crystal  symmetry  theory  result
Ti2TaRh3  P2/m  r²SCAN  3d-projected local density of states at the Fermi level per eV per titanium atom 1.01; 5d-projected local density of states at the Fermi level per eV per tantalum atom 1.32; 4d-projected local density of states at the Fermi level per eV per rhodium atom 0.44
C7H6N2  P21  r2SCAN+rVV10  m_e* 3.80 m_e
ZnInF3  Cmcm  r2SCAN+rVV10  cell volume per atom 14.5 Å3/atom
La4NiCu3  Pm  r²SCAN  elastic tensor component C44 9.2 GPa; elastic tensor component C55 7.1 GPa; elastic tensor component C66 13.9 GPa; elastic tensor component C15 1.5 GPa; elastic tensor component C25 -2.1 GPa; elastic tensor component C35 1.4 GPa